We ran r2SCAN meta-GGA on CaPdCuGe2 (I-4m2) and found that its basal-plane ρe-ph at 300 K is 23.41 μΩ cm, its phonon-limited resistivity along the c axis at 300 K is 14.23 μΩ cm, its total EPC strength λ is 0.539 and its electron mean free path λ (300 K) is 6.378 nm. We ran DFT (PBEsol) on TaZrVN3 (P-6) (on the lattice of TaNbVN3) and found that its basal-plane ρe-ph at 300 K is 43.59 μΩ cm, its phonon-limited resistivity along the c axis at 300 K is 33.13 μΩ cm, its total EPC strength λ is 0.428 and its electron mean free path λ (300 K) is 5.775 nm. When TiMoRu3Ir3 (P4mm) is calculated with r2SCAN meta-GGA, the basal-plane ρe-ph at 300 K is 16.71 μΩ cm, the phonon-limited resistivity along the c axis at 300 K is 26.02 μΩ cm, the total EPC strength λ is 0.569 and the electron mean free path λ (300 K) is 5.368 nm. When MoN (P63/mmc) (at 6 GPa) is calculated with r2SCAN meta-GGA, the basal-plane ρe-ph at 300 K is 12.14 μΩ cm, the phonon-limited resistivity along the c axis at 300 K is 50.75 μΩ cm, the total EPC strength λ is 0.687 and the electron mean free path λ (300 K) is 5.093 nm.